First-principles data

With r2SCAN, we obtain for Si at the Σ13 symmetric tilt grain boundary of fcc Cu with boundary plane (510) and tilt axis [001] (Cu substitutional site, 2.8 Å off the boundary plane, 1 solute/0.98 nm²) (remark: this method missed its lab check) a ΔE_seg (bulk Cu substitutional reference, negative = exothermic segregation) of -0.08 eV.